DFT results

formula & space group & case & functional & result \\
\hline
VS & P63/mmc & interstitial Ni & r2SCAN & relaxation volume of one Ni interstitial -3.4 Å^3; ΔM_tot of the cell on adding one Ni atom 0.00 μB \\
orthorhombic In₄CoLa & Cmcm, no. 63 & - & r2SCAN & rigidity modulus 34 GPa; E 87 GPa \\